DFT results

GGA-PBEsol predicts that Ti2NbRu6Al3 (space group P-3m1) has an atomic volume of 13.9 A^3/atom. HSE gives a (100)-oriented surface of Nb2Fe (space group I4/mmm) (7.8 Å film) a calculated E_gap of 0.00 eV. GGA-PBEsol gives a neutral O vacancy (next to 4 Eu) in europium stannate (space group Fd-3m) (44-atom cell) an average displacement of first-nearest-neighbor atoms away from the defect site of 0.092 Å and a largest displacement of a host atom of 0.093 Å. HSE gives a Mg-for-In substitution (next to 9 In) in CoIn8 (space group P31m) (1 in 24) a substitutional energy of 0.06 eV. PBE0 gives a Zn-for-Cd substitution (next to 1 S and 3 Se) in MgCd5S2Se4 (space group R3) (1 in 10) a calculated widest gap in the density of states around EF of 2.755 eV and a calculated energy of the lowest unoccupied state relative to the highest occupied state of 2.755 eV. PBEsol+D3(BJ) gives a Pb-for-Sn substitution (site 3 of 4) in MgLa2Sn9 (space group P4/mmm) (1 in 18) a N(E) within ~0.4 eV of EF of 0.519 states/eV per atom. GGA-PBEsol gives a (110)-oriented surface of RhPt2Ni2Al5 (space group P4/mmm) (6.2 Å film) a N(E) within ~0.2 eV of EF of 0.437 states/eV per atom. r²SCAN gives Sr3Sn4Sb (space group I4/mcm) a lattice parameter a of 8.966 Å and a lattice constant c of 12.82 Å. r²SCAN gives C substituting for N (site 4 of 4) in Ga3AlN4 (space group R3m) (1 in 16) a lattice parameter a of 3.167 Å, a lattice constant c of 31.09 Å, a mean distance between the dopant and its 4 nearest neighbours of 1.966 Å and a change in average atomic volume of 1.033 %. r²SCAN predicts that F substituting for O (next to 2 Cd, 2 Mg and 2 Zn) in MgCdZn2O4 (space group Cmmm) (1 in 16) has a lattice parameter a of 6.257 Å, a unit cell dimension b of 8.832 Å, a lattice constant c of 3.088 Å, a mean distance between the dopant and its 6 nearest neighbours of 2.304 Å and a change in average atomic volume of 2.001 %. GGA-PBEsol predicts that BaGaAlTe4 (space group P4/nbm) (remark: without LO-TO splitting) has an ω_max(Γ) of 326 cm^-1. GGA-PBEsol gives the neutral Ag self-interstitial in RbAgPtF6 (space group P312) (27-atom cell) a largest displacement of a host atom of 0.177 Å. optPBE-vdW predicts that Pd8Sn (space group I4/mmm) has a N(E) within ~0.4 eV of EF of 1.079 states/eV per atom. HSE gives a Te-for-S substitution (site 4 of 4) in MgPb6S7 (space group P-1) (1 in 14) (remark: doubtful: it includes the strain energy of another functional's geometry) a substitutional energy of 0.66 eV. GGA-PBEsol gives ErPd2In (space group Fm-3m) a N(E) within ~0.4 eV of EF of 1.606 states/eV per atom, a near-EF spin polarization of -68.74 % and a highest spin magnetic moment among all atomic sites of 2.621 Bohr magnetons. PET-OMat-S (machine-learned potential) gives NiB4 (space group R-3m) a B0 of 241 GPa. MACE-MPA-0 (machine-learned potential) gives LaNi2Al5 (space group Immm) an atomic volume of 17.2 A^3/atom. optB88-vdW gives Pb substituting for In in BaInSnH (space group P3m1) (1 in 9) (remark: doubtful: it includes the strain energy of another functional's geometry) a substitutional energy of 0.89 eV. PBEsol+DMFT gives a neutral Co-on-Ni antisite in Co2PtNi (space group P4/mmm) (32-atom cell) a maximum long-time d-shell magnetic moment in the paramagnetic phase of 1.448 Bohr magnetons and a max. d-shell μ_inst of 1.832 Bohr magnetons. HSE predicts that a (100)-oriented surface of SrMnRhGe2 (space group I-4m2) (6.2 Å film) has a calculated E_gap of 0.00 eV. r²SCAN gives a thin (010)-oriented layer of HfIn2 (about 14 Å thick, with Cd for the outermost In) a N(E) within ~0.2 eV of EF of 0.526 states/eV per atom. r2SCAN+SOC predicts that a neutral W-on-Au antisite in WPt6Au (space group P4/mmm) (32-atom cell) has a N(E) within ~0.4 eV of EF of 0.648 states/eV per atom. optB86b-vdW gives stillwellite-type strontium borophosphate (space group P3221) (remark: doubtful: it includes the strain energy of another functional's geometry) a ΔEf of -2.87 eV atom⁻¹. HSE predicts that a Ca-for-Ba substitution in Ba2LaRuO6 (space group R-3) (1 in 6) (remark: not the ground state) has a calculated widest gap in the density of states around EF of 2.287 eV, a calculated energy of the lowest unoccupied state relative to the highest occupied state of 2.287 eV, a total magnetic moment per cell of 9 Bohr magnetons and a highest spin magnetic moment among all atomic sites of 1.898 Bohr magnetons. LDA predicts that a neutral Ge vacancy (site 5 of 5) in SnGe11 (space group C222) (24-atom cell) has a N(E) within ~0.4 eV of EF of 0.234 states/eV per atom. PBEsol+D3(BJ) gives a (100)-oriented surface of SrAuGa2Sn (space group Imm2) (8.7 Å film) (remark: doubtful: it includes the strain energy of another functional's geometry) a surface energy per unit area of 1.19 J m⁻². HSE predicts that a neutral O vacancy (site 1 of 2) in LuH2O2Cl (space group P21/m) (24-atom cell) has an average displacement of first-nearest-neighbor atoms away from the defect site of -1.081 Å and a largest displacement of a host atom of 1.081 Å. HLE17 gives a (100)-oriented surface of ordered Ga0.6Al0.4As0.4Sb0.6 (space group I-4m2) (8.4 Å film) (remark: doubtful: the cells may differ in a second way, such as a distortion that only some of them made, so their differences needn't come from the stated change) an ionization energy of 5.90 eV. r2SCAN+D4 predicts that a neutral Zn vacancy (site 2 of 3) in Be3CdZn3S7 (space group R3m) (42-atom cell, from the pure elements) (remark: doubtful: it includes the strain energy of another functional's geometry) has an E_f of 4.43 eV. LDA predicts that a (100)-oriented surface of TaNb8 (space group I4/mmm) (9.8 Å film) has an electron work function of 3.35 eV. GW (G0W0 from r2SCAN) gives an In-for-Al substitution in chalcopyrite copper aluminium ditelluride (1 in 8) a calculated widest gap in the density of states around EF of 1.586 eV and a calculated energy of the lowest unoccupied state relative to the highest occupied state of 1.586 eV. Measurements on undoped CuAlTe2 (I-42d) find a band gap of 2.06 eV. optPBE-vdW gives ZnGa3Al12 (space group P4/mmm) a N(E) within ~0.4 eV of EF of 0.409 states/eV per atom.